formula	case	theory	shortest bond from adsorbate O to surface Ru [Å]	C-C bond length within the adsorbate [Å]	C-O bond length within the adsorbate [Å]
CH3CH(CH3)OH adsorbed on O-precovered Ru(0001) with 9.8 O atoms per nm²	cell cross-section 1.02 nm^2	rev-vdW-DF2	2.15	1.52	1.47